(101)-oriented alpha-cristobalite SiO₂ with 4.9 Q3 Si-OH surface sites per nm², band of the O-H stretch of weakly hydrogen-bonded OH bonded to Si (the higher in wavenumber of 2 such; 2 modes per cell) at the reacting site before the step O-SiMe3* + HfCl4 → O-HfCl3* + SiMe3Cl (earlier: SiMe3(NMe2) binds at O-H and loses NMe2 as HNMe2), in-plane cell area of 1.6 nm² | rev-vdW-DF2 (remark: such values missed their lab check in r2SCAN+rVV10) | intensity-weighted band center in the harmonic approximation: 3608 cm^-1
GaN, (Be_Ga + Fᵢ) complex, charge 0, C1 symmetry, local vibrational mode: the 2nd highest of 5 | HSE06 at r2SCAN's lattice (remark: may lie within the host's longitudinal optical band) | harmonic vibrational wavenumber: 770 cm^-1
pristine Mo(110), band of the symmetric Mo-N stretch of NH bonded to C and two Mo (mixed with the skeletal bend at C bonded to two C, Mo and N; one mode per cell) at the reacting site after the step aniline → NHPh* + H* (aniline dissociates at a bond to H), in-plane cell area of 1.1 nm² | PBEsol (remark: such values missed their lab check in r2SCAN+rVV10; the product may have lower forms) | ω_harm: 404 cm^-1
hydroxylated m-HfO₂(1̄11) (2.3 terminal OH and 2.3 μ-OH per nm²), band of the bend of OH bonded to two Hf (the 4th highest in wavenumber of 4 such; one mode per cell) at the reacting site after the step O-H* + SiCl4 → O-SiCl3* + HCl, in-plane cell area of 1.3 nm² | rev-vdW-DF2 (remark: such values missed their lab check in r2SCAN+rVV10; the product may have lower forms) | ω_harm: 750 cm^-1